When HF attack in water on the Si-O bond of SiF-O at a corner of the otherwise H-terminated prism Si$_{6}$O$_{9}$, on its inter-triangle edge (cluster model of SiO$_{2}$) (3 additional explicit water molecules, 1 M etchant, associative mechanism) is calculated with r2SCAN-D4/SMD//B3LYP-D4 (remark: this method missed its lab check), the Gibbs energy barrier at 25 °C (largest rise from the reactants or any minimum reached first) is 46.2 kJ/mol and the log10 of the Eyring rate per bond in s⁻¹ (25 °C, 1 mol/L of etchant) is 4.7.
When OH⁻ cleavage of Si-O in Si(CF$_{3}$)(OH)$_{2}$-OSiH$_{3}$(aq), a cluster model of a low-κ film or a silane monolayer (3 additional explicit waters, etchant concentration 1 mol/L, associative mechanism, alternative to the lowest-energy path located) is calculated with r2SCAN-D4/SMD//B3LYP-D4 (remark: this method missed its lab check), the Gibbs energy barrier at 25 °C (largest rise from the reactants or any minimum reached first) is 48.6 kJ/mol.
When the Si–N scission reaction between F⁻ and a water-solvated silicon nitride cluster (Si(OH)$_{3}$-NHSiH$_{3}$) (4 additional explicit waters, etchant concentration 1 mol/L, associative mechanism, alternative to the lowest-energy path located) is calculated with ωB97M-V/SMD//B3LYP-D4 (remark: this method missed its lab check; ωB97M-V's Si-N barriers are far below those from measured etch rates), the Gibbs energy barrier at 25 °C (largest rise from the reactants or any minimum reached first) is 61.5 kJ/mol.
We ran r2SCAN-D4/SMD//B3LYP-D4 on the aqueous oxidation of the In-As bond of In(OH)2(H2O)-AsH2 (a cluster model of InAs) by H2O2 (4 further explicit waters, etchant at 1 mol/L, an alternative to the lowest path found, multistep oxidation) (remark: this method missed its lab check; the metal has fewer neighbors than in many solids, so may react far more easily than its film; the metal may hold too few waters; ωB97M-V's barriers on metals are below measured ones) and found that its Gibbs energy barrier at 25 °C (largest rise from the reactants or any minimum reached first) is 68.6 kJ/mol.
When the aqueous cleavage of the Si-Ge bond of SiH2(GeH3)-GeH3 (a cluster model of SiGe) by HF (2 further explicit waters, etchant at 1 mol/L, associative path) is calculated with ωB97M-V/C-PCM//B3LYP-D4 (remark: this method missed its lab check; ωB97M-V's barriers for Ge and SiGe are far above those from measured etch rates), the Gibbs energy barrier at 25 °C (largest rise from the reactants or any minimum reached first) is 128.9 kJ/mol and the log10 of the Eyring rate per bond in s⁻¹ (25 °C, 1 mol/L of etchant) is -9.8.
When the aqueous cleavage of the Si-O bond of Si(OSiH3)3-OH (a cluster model of SiO2) by water (helped by F⁻) (3 further explicit waters, etchant at 1 mol/L, associative path) is calculated with PBE0-D3(BJ)/SMD//B3LYP-D4 (remark: this method missed its lab check), the Gibbs energy barrier at 25 °C (largest rise from the reactants or any minimum reached first) is 69.8 kJ/mol and the log10 of the Eyring rate per bond in s⁻¹ (25 °C, 1 mol/L of etchant) is 0.6.
When the aqueous cleavage of the In-As bond of In(OH)2(H2O)-AsH2 (a cluster model of InAs) by acid hydrolysis with H3O⁺ (6 further explicit waters, etchant at 1 mol/L, hydrolysis) is calculated with LC-ωPBE-D3(BJ)/SMD//B3LYP-D4 (remark: this method missed its lab check; the metal has fewer neighbors than in many solids, so may react far more easily than its film; the metal may hold too few waters; ωB97M-V's barriers on metals are below measured ones), the Gibbs energy barrier at 25 °C (largest rise from the reactants or any minimum reached first) is 74.2 kJ/mol and the log10 of the Eyring rate per bond in s⁻¹ (25 °C, 1 mol/L of etchant) is -0.2.
When the Al-O hydrolysis step in acidic wet etching of Al₂O₃ (modeled by the AlCl₂(H₂O)-OAl(OH)₂(H₂O) cluster) with aqueous H₃O⁺ (3 further explicit waters, etchant at 1 mol/L, hydrolysis) is calculated with ωB97M-V/SMD//B3LYP-D4 (remark: this method missed its lab check; the metal has fewer neighbors than in many solids, so may react far more easily than its film; the metal may hold too few waters; ωB97M-V's barriers on metals are below measured ones; forms with a further bridge, which can be much lower, were left out), the Gibbs energy barrier at 25 °C (largest rise from the reactants or any minimum reached first) is 31.9 kJ/mol and the log10 of the Eyring rate per bond in s⁻¹ (25 °C, 1 mol/L of etchant) is 7.2.
We ran r2SCAN-D4/SMD//B3LYP-D4 on N(CH$_{3}$)$_{4}$⁺-assisted Si–Ge cleavage by aqueous OH⁻ in the SiH$_{3}$-GeH$_{3}$ model of SiGe (with 3 extra water molecules treated explicitly, 1 mol L⁻¹ preassembled etchant, via an associative pathway) (remark: this method missed its lab check; ωB97M-V's barriers for Ge and SiGe are far above those from measured etch rates) and found that its Gibbs energy barrier at 25 °C (largest rise from the reactants or any minimum reached first) is 47.4 kJ/mol and its log10 of the Eyring rate per bond in s⁻¹ (25 °C, 1 mol/L of preassociated etchant) is 4.5.
When the aqueous cleavage of the Ga-N bond of GaF2(H2O)-NHGa(OH)2(H2O) (a cluster model of GaN) by F⁻ (3 further explicit waters, etchant at 1 mol/L, a path on which the metal first binds the new group) is calculated with LC-ωPBE-D3(BJ)/SMD//B3LYP-D4 (remark: this method missed its lab check; the metal has fewer neighbors than in many solids, so may react far more easily than its film; the metal may hold too few waters; ωB97M-V's barriers on metals are below measured ones; forms with a further bridge, which can be much lower, were left out), the Gibbs energy barrier at 25 °C (largest rise from the reactants or any minimum reached first) is 59.5 kJ/mol and the log10 of the Eyring rate per bond in s⁻¹ (25 °C, 1 mol/L of etchant) is 2.4.
We ran PBE0-D3(BJ)/SMD//B3LYP-D4 on the wet-etch step in which H$_{3}$PO$_{4}$ in water breaks the Si-O bond of the SiO$_{2}$ cluster model SiF$_{3}$-OSiH$_{3}$ (4 additional explicit waters, etchant concentration 1 mol/L, associative mechanism, alternative to the lowest-energy path located) (remark: this method missed its lab check) and found that its Gibbs energy barrier at 25 °C (largest rise from the reactants or any minimum reached first) is 46.0 kJ/mol.
When the aqueous cleavage of the Hf-O bond of Hf(OSiH3)2(OH)-OSiH3 (a cluster model of a silicate of Hf) by H2O2 (keeping its O-O bond) (3 further explicit waters, etchant at 1 mol/L, a path on which the metal first binds the new group) is calculated with r2SCAN-D4/SMD//B3LYP-D4 (remark: this method missed its lab check; the metal has fewer neighbors than in many solids, so may react far more easily than its film; the metal may hold too few waters; ωB97M-V's barriers on metals are below measured ones; forms with a further bridge, which can be much lower, were left out), the Gibbs energy barrier at 25 °C (largest rise from the reactants or any minimum reached first) is 50.4 kJ/mol and the log10 of the Eyring rate per bond in s⁻¹ (25 °C, 1 mol/L of etchant) is 4.0.